First-principles data

HSE06 hybrid DFT predicts that orthorhombic PuRuB₄ (Cmmm, no. 65) (remark: not the ground state) has a calculated band gap of 0.00 eV.

HSE06 hybrid DFT predicts that the (112̄0) facet of trigonal InAlAsSb (P3m1, no. 156) (10.8 Å thick layer) has a calculated band gap of 1.42 eV.

HSE06 hybrid DFT predicts that tetragonal Na₃LiBe₄Sb₄ (I4mm, no. 107) has a calculated band gap of 1.15 eV.

r2SCAN+D3(BJ) predicts that HfTe2 (R-3m) has a calculated band gap of 0.00 eV.

HSE06 hybrid DFT predicts that monoclinic LaY₅Ir₂O₁₄ (C2/m, no. 12) (remark: doubtful) has a calculated band gap of 0.97 eV.

HISS+SOC predicts that Au2Ga2Sb (P63/mmc) has a calculated band gap of 0.00 eV.

TM gives a slab model of the (001) surface of YbPdZn (~8 Å thick) (remark: 4f levels left out) a calculated band gap of 0.00 eV.

HSE06 hybrid DFT gives triclinic Li₄Ga₄S₄TeSe₃ (P1, no. 1) a calculated band gap of 3.28 eV.